First-principles data

Calculations on Mg1 Pd1 Zr1 (P31m) with HSE (remark: doubtful: the average over energy may be far from the value at the Fermi level itself, and can even change the other way) yield a density of states within about 0.4 eV of the Fermi energy of 0.664 states/eV per atom.